{"compound": "melt-quenched amorphous InGaZnO4 (quench rate 3 K/ps)", "system": "O atom (bonded to 2 In and 1 Zn; 3.90 Å from the defect) at an O vacancy holding one H (charge -1; as H on metal; the missing O was bonded to 2 In and 1 Ga; nearest metals Ga at 1.7 Å, In at 1.8 Å, In at 2.2 Å, Ga at 3.3 Å and Zn at 3.5 Å)", "method": "HSE06 on r²SCAN geometries", "remark": "such values missed their lab check; a learned potential made the glass; it may ionize in a larger cell; metals trap two of the electrons, and in HSE06 such forms are almost never as stable as charge +1", "C_Q (e²qQ/h) of ¹⁷O [MHz]": 5.45}
{"compound": "amorphous Ga-Zn mixed oxide with a molar Ga-to-Zn ratio of 1:2", "system": "O atom (bonded to 4 Zn at 1.95 to 2.02 Å), undefected host, quenched structure no. 2", "method": "HSE06 on r²SCAN geometries", "remark": "such values missed their lab check; a learned potential made the glass", "C_Q (e²qQ/h) of ¹⁷O [MHz]": 4.10}
{"compound": "In-Ga-Zn oxide (amorphous, 5:1:3 metal atomic ratio)", "system": "O atom (bonded to 1 In and 2 Ga; 3.05 Å from the defect) at an O vacancy (charge 0; the missing O was bonded to 2 In, 1 Ga and 1 Zn; nearest metals In at 1.6 Å, In at 2.0 Å, Zn at 2.5 Å, Ga at 2.8 Å and Zn at 3.6 Å)", "method": "LAK on r²SCAN geometries", "remark": "such values missed their lab check; a learned potential made the glass", "C_Q (e²qQ/h) of ¹⁷O [MHz]": 5.06}
{"compound": "In-Ga-Zn oxide (amorphous, 1:1:2 metal atomic ratio)", "system": "O atom (bonded to 2 In and 2 Zn at 1.91 to 2.28 Å), undefected host, quenched structure no. 3", "method": "HSE06 on r²SCAN geometries", "remark": "such values missed their lab check; a learned potential made the glass", "C_Q (e²qQ/h) of ¹⁷O [MHz]": -2.85}
{"compound": "In-Ga-Zn oxide (amorphous, 2:1:1 metal atomic ratio)", "system": "O atom (bonded to 2 In, 1 Ga and 1 Zn; 2.78 Å from the defect) at an O vacancy (charge 0; the missing O was bonded to 1 In, 1 Ga and 1 Zn; nearest metals Ga at 1.5 Å, In at 1.9 Å, Zn at 2.5 Å, Ga at 3.4 Å and Zn at 3.5 Å)", "method": "DFT (r2SCAN)", "remark": "such values missed their lab check; a learned potential made the glass; the sign means little, as η is near 1", "C_Q (e²qQ/h) of ¹⁷O [MHz]": 2.50, "electric-field-gradient (EFG) asymmetry η": 0.91}
{"compound": "In-Ga-Zn oxide (amorphous, 2:2:1 metal atomic ratio)", "system": "O atom (bonded to 3 In and 1 Zn; 3.86 Å from the defect) at interstitial H (charge -1; as a hydroxyl; nearest metals Ga at 2.4 Å, In at 2.4 Å, Zn at 2.5 Å, Zn at 2.7 Å and In at 3.1 Å)", "method": "DFT (r2SCAN)", "remark": "such values missed their lab check; a learned potential made the glass; metals trap two of the electrons, and in HSE06 such forms are almost never as stable as charge +1; includes a lasting rearrangement of the glass", "C_Q (e²qQ/h) of ¹⁷O [MHz]": 1.90, "electric-field-gradient (EFG) asymmetry η": 0.45}
{"compound": "amorphous In-Ga mixed oxide with a molar In-to-Ga ratio of 1:5", "system": "O atom (bonded to 3 Ga; 2.79 Å from the defect) at interstitial H (charge -1; as H on metal; nearest metals Ga at 1.6 Å, Ga at 2.6 Å, Ga at 3.1 Å, Ga at 3.2 Å and Ga at 3.3 Å)", "method": "DFT (r2SCAN)", "remark": "such values missed their lab check; a learned potential made the glass; usually not the lowest form at this charge", "C_Q (e²qQ/h) of ¹⁷O [MHz]": 5.35, "electric-field-gradient (EFG) asymmetry η": 0.20}
{"compound": "In-Ga-Zn oxide (amorphous, 1:3:2 metal atomic ratio)", "system": "O atom (neighbours Ga at 1.84 Å (which has 4 O), Zn at 1.88 Å (4 O), Ga at 1.91 Å (5 O); 3.22 Å from the defect) at interstitial H (charge -1; as H on metal; nearest metals Zn at 1.9 Å, In at 1.9 Å, Ga at 2.6 Å, In at 2.8 Å and Zn at 2.8 Å)", "method": "HSE06 on r²SCAN geometries", "remark": "such values missed their lab check; a learned potential made the glass; usually not the lowest form at this charge; includes a lasting rearrangement of the glass", "C_Q (e²qQ/h) of ¹⁷O [MHz]": 5.42, "electric-field-gradient (EFG) asymmetry η": 0.54}
{"compound": "In-Ga-Zn oxide (amorphous, 10:1:1 metal atomic ratio)", "system": "O atom (bonded to 3 In; 3.82 Å from the defect) at an O vacancy holding two H (charge +2; as one H on metal and a hydroxyl; the missing O was bonded to 3 In and 1 Zn; nearest metals In at 1.9 Å, In at 2.3 Å, Zn at 2.6 Å, In at 2.8 Å and In at 3.4 Å)", "method": "HSE06 on r²SCAN geometries", "remark": "such values missed their lab check; a learned potential made the glass; the sign means little, as η is near 1", "C_Q (e²qQ/h) of ¹⁷O [MHz]": 4.65}
{"compound": "In-Ga-Zn oxide (amorphous, 3:1:2 metal atomic ratio)", "system": "O atom (bonded to 3 In and 1 Zn at 2.00 to 2.33 Å), undefected host, quenched structure no. 3", "method": "HSE06 on r²SCAN geometries", "remark": "such values missed their lab check; a learned potential made the glass", "C_Q (e²qQ/h) of ¹⁷O [MHz]": -2.25}
{"compound": "amorphous In-Ga-Zn oxide (In:Ga:Zn = 4:1:1)", "system": "O atom (bonded to 3 In; 2.20 Å from the defect) at an O vacancy holding one H (charge +1; as H on metal; the missing O was bonded to 4 In; nearest metals In at 2.0 Å, In at 2.1 Å, In at 2.2 Å, In at 2.8 Å and In at 3.7 Å)", "method": "LAK on r²SCAN geometries", "remark": "such values missed their lab check; a learned potential made the glass", "C_Q (e²qQ/h) of ¹⁷O [MHz]": 5.00}
{"compound": "In-Ga-Zn oxide (amorphous, 4:2:3 metal atomic ratio)", "system": "O atom (bonded to 2 In, 1 Ga and 1 Zn; 2.88 Å from the defect) at an O vacancy holding one H (charge +1; as H on metal; the missing O was bonded to 1 In, 1 Ga and 1 Zn; nearest metals Ga at 1.8 Å, In at 2.1 Å, Zn at 2.4 Å, In at 3.2 Å and Zn at 3.3 Å)", "method": "LAK on r²SCAN geometries", "remark": "such values missed their lab check; a learned potential made the glass", "C_Q (e²qQ/h) of ¹⁷O [MHz]": 2.34}
{"compound": "amorphous In-Zn mixed oxide with a molar In-to-Zn ratio of 1:3", "system": "O atom (bonded to 1 In and 3 Zn; 3.20 Å from the defect) at an O vacancy (charge 0; the missing O was bonded to 2 In and 2 Zn; nearest metals Zn at 1.6 Å, Zn at 1.8 Å, In at 1.9 Å, In at 2.8 Å and Zn at 2.9 Å)", "method": "LAK on r²SCAN geometries", "remark": "such values missed their lab check; a learned potential made the glass", "C_Q (e²qQ/h) of ¹⁷O [MHz]": -1.85}
{"compound": "In-Ga-Zn oxide (amorphous, 1:2:1 metal atomic ratio)", "system": "O atom (bonded to 2 Ga and 1 Zn; to 1 In, 2 Ga and 1 Zn without the defect; 1.89 Å from the defect) at an O vacancy (charge +2; the missing O was bonded to 2 Ga and 1 Zn; nearest metals Zn at 2.2 Å, Ga at 2.3 Å, Ga at 2.3 Å, Ga at 3.0 Å and Ga at 3.2 Å)", "method": "HSE06 on r²SCAN geometries", "remark": "such values missed their lab check; a learned potential made the glass", "C_Q (e²qQ/h) of ¹⁷O [MHz]": 4.36}
{"compound": "In2O3 (amorphous)", "system": "O atom (bonded to 3 In; 3.05 Å from the defect) at an O vacancy (charge 0; the missing O was bonded to 4 In; nearest metals In at 1.6 Å, In at 2.1 Å, In at 2.1 Å and In at 2.7 Å)", "method": "DFT (r2SCAN)", "remark": "such values missed their lab check; a learned potential made the glass; it may ionize in a larger cell", "C_Q (e²qQ/h) of ¹⁷O [MHz]": 5.01, "electric-field-gradient (EFG) asymmetry η": 0.55}
{"compound": "amorphous In-Ga-Zn oxide (In:Ga:Zn = 1:3:6)", "system": "O atom (bonded to 3 Ga and 1 Zn at 1.83 to 2.11 Å), defect-free, quenched sample 2", "method": "LAK on r²SCAN geometries", "remark": "such values missed their lab check; a learned potential made the glass", "C_Q (e²qQ/h) of ¹⁷O [MHz]": 2.59}
{"compound": "amorphous In-Zn mixed oxide with a molar In-to-Zn ratio of 2:1", "system": "O atom (bonded to 4 In at 2.04 to 2.42 Å), undefected host, quenched structure no. 2", "method": "HSE06 on r²SCAN geometries", "remark": "such values missed their lab check; a learned potential made the glass", "C_Q (e²qQ/h) of ¹⁷O [MHz]": -2.17}
{"compound": "amorphous In-Ga mixed oxide with a molar In-to-Ga ratio of 3:1", "system": "O atom (bonded to 3 In at 2.06 to 2.14 Å), undefected host, quenched structure no. 2", "method": "DFT (r2SCAN)", "remark": "such values missed their lab check; a learned potential made the glass", "C_Q (e²qQ/h) of ¹⁷O [MHz]": -3.02, "electric-field-gradient (EFG) asymmetry η": 0.61}